DFT results

LiFeHfO<sub>4</sub> in I-4m2, #119 by PBEsol+U => total magnetic moment per atom 0.0 μ_B/atom
Cd<sub>2</sub>Zn<sub>6</sub>S<sub>7</sub>Se in P3m1, #156 by Stillinger-Weber (force field) => stiffness matrix element C44 27.16 GPa, ν<sub>H</sub> 0.323, polycrystalline P-wave velocity 5.300 km/s, polycrystalline transverse sound velocity 2.708 km/s, Θ<sub>D</sub> (elastic) 325.7 K
LiOsO<sub>3</sub> in R-3c, #167, +0.75% biaxial strain in the (0001) plane by DFT-PBE => lattice strain perpendicular to the (0001) planes -0.871 %
Sr<sub>2</sub>AuGaO<sub>4</sub> in P4/mmm, #123, on the lattice of Ca2AuGaO4 by PBE+D4 => DOS near E<sub>F</sub> (about ±0.2 eV) 0.145 states/eV per atom
Cd3ZnTe4 in P3m1 by DFT-PBE => mean atomic volume 35 A^3/atom
Ge2Sb2O5 in P-3m1 by rev-vdW-DF2 => DOS near E<sub>F</sub> (about ±0.2 eV) 0.092 states/eV per atom
Fe<sub>2</sub>CoNi in Pmmm, #47, +3% biaxial strain in the (100) plane by DFT-PBE => total magnetic moment per atom 1.8 μ_B/atom
α-SnSe in Pnma by r2SCAN+rVV10 (remark: doubtful: it includes the strain energy of another functional's geometry) => formation energy from the elements -0.5 eV per atom [experiment: formation enthalpy = -88.6 kJ/mol]